First-principles data

compound & case & functional & remark & result \\
\hline
a free-standing (001) film of 6 cation layers cut from tetragonal (P42/nmc) ZrO2 & indexed on a 3.6 × 3.6 × 5.2 Å cell, with 1 HF taken up on each face per 26 Å² cell & LDA on r2SCAN+rVV10 geometries & not checked against measurements; the film left that phase as it relaxed, and what it became depends on the search; the bare film is only metastable & energy change from the bare film (per HF taken up, negative if favorable) -2.676 eV \\
free-standing Hf$_{0.5}$Zr$_{0.5}$O$_{2}$ slab (parent phase: polar orthorhombic Pca21, orientation: (011), cation layers: 12) & polarization along c, alternating Hf and Zr planes, 1×2 supercell, 1 O²⁻ moved from the negative to the positive surface per 75 Å² cell & PBEsol on r2SCAN+rVV10 geometries & not checked against measurements; the bare film is only metastable & energy change from the bare film (per pair of charges put on the faces, negative if favorable) -3.367 eV \\